Simulation summary

InMgSbSn [#99] was studied in SevenNet-l3i5 (machine-learned potential), where its formation energy equals -0.04 eV per atom.
Au2Rh6Zr [#71] was studied in DFT (r2SCAN), where its formation energy equals -0.23 eV per atom.